| Compound | Space group | Case | Theory | Remark | Result |
|---|---|---|---|---|---|
| C10H8Br2Fe | P21 | at 3 GPa | HSE06+D3(BJ) | - | calculated smallest direct gap 4.947 eV |
| GaB3N2P2 | - | 2D form | DFT (LDA) | doubtful | electron affinity 3.9 eV |